optB88-vdW//rev-vdW-DF2 run on Rh(Me-amd)(CO)2* → Rh(CH3NC(CH3)NCH2)(CO)2* + H* on Rh(111) with 11.4 Al nm⁻² preadsorbed, 1.57 nm² cell, Me-amd: N,N'-dimethylacetamidinate (remark: the same calculation in rev-vdW-DF2 missed its lab check on clean surfaces' barriers; the layer has a lower arrangement that the search missed; the surface itself rearranges; the search may have missed a lower arrangement of the layer) finished: apparent activation energy relative to the gas-phase reactant = -2.88 eV
RPBE//rev-vdW-DF2 run on the reaction HCOOH* → CHOH* + O* on Ru(0001) precovered with 1.9 (MeCp) per nm², 1.59 nm² cell (remark: any barrier to entering the layer is left out) finished: apparent activation energy relative to the gas-phase reactant = 0.92 eV
rev-vdW-DF2 run on splitting of surface-bound N2H4 into 2 surface-bound NH2 fragments on molybdenum(321) with a pre-existing fluorine coverage of 10.8 atoms per nm², supercell area of 1.11 nm² (remark: this method missed its lab check on clean surfaces' barriers; any barrier to entering the layer is left out) finished: apparent activation energy relative to the gas-phase reactant = -0.63 eV
optB88-vdW//rev-vdW-DF2 run on the reaction N2H4* → 2 NH2* on Ir(211) precovered with 1.6 hfac per nm², 1.82 nm² cell, hfac: hexafluoroacetylacetonate (remark: the same calculation in rev-vdW-DF2 missed its lab check on clean surfaces' barriers; any barrier to entering the layer is left out) finished: apparent activation energy relative to the gas-phase reactant = -2.45 eV